a-InGaO (In:Ga = 1:2), O atom (bonded to 3 Ga at 1.86 to 2.00 Å), defect-free quenched configuration #6 / LAK on r²SCAN geometries (remark: such values missed their lab check; a learned potential made the glass) / ¹⁷O quadrupolar coupling constant C_Q 5.34 MHz
α-Al2O3 (space group R-3c), Zr-on-Al substitution paired with a La-on-Al substitution (ZrAl–LaAl), charge 0, spin 1/2, about C3 symmetry, nucleus: Al with 6 O at 1.84 to 2.01 Å, 3.56 Å from the atom with the most spin, mean of 3 alike / PBEsol on HSE06 geometries / aluminum-27 nuclear quadrupole coupling eQV_zz/h -4.30 MHz / Voronoi atomic spin population ρ 0.001 electrons